rev-vdW-DF2 predicts that the reaction MoH2Cp2* + H* → MoHCp2* + H2* on Si-terminated Mo5Si3(110) (remark: a lower path, on which other bonds change too, may exist) has a Mo-H distance in the transition state (breaking bond) of 2.15 Å, a H-H distance in the transition state (forming bond) of 0.91 Å, a magnitude of the transition state's imaginary frequency (rigid slab) of 369 cm-1, a net Bader charge on the adsorbate in the transition state of 0.00 e and a zero-point correction to the forward barrier of -0.06 eV.